Computed values

Calculations on In$_2$TeSe$_5$ (P-1, #2) with r²SCAN+rVV10 yield a magnetic moment of 0.00 μB/atom. With DFT (r2SCAN), we obtain for NiW$_2$O$_6$ (nickel tungsten oxide) (P2$_1$/c, #14) a magnetic moment of 0.00 μB/atom. Calculations on Y$_2$MoO$_5$(O$_2$) (P2/c, #13) with r²SCAN+rVV10 yield a magnetic moment of 0.00 μB/atom. With r²SCAN+rVV10, we obtain for Ti3AlP4 (P-3m1) a magnetic moment of 0.00 μB/atom. With r²SCAN+rVV10, we obtain for Li$_2$BeGeO$_4$ (I-4, #82) a magnetic moment of 0.00 μB/atom. Calculations on Gd$_2$TaO$_5$ (gadolinium tantalum oxide) (P6$_3$/mmc, #194) with DFT (r2SCAN) (remark: the magnetic order is undecided) yield a magnetic moment of 0.00 μB/atom. With r²SCAN+rVV10, we obtain for Au2Sn2O3 (P1) a magnetic moment of 0.00 μB/atom. Calculations on CoNb$_4$SiTe$_2$Se$_2$ (Ibam, #72) with r²SCAN+rVV10 yield a magnetic moment of 0.00 μB/atom.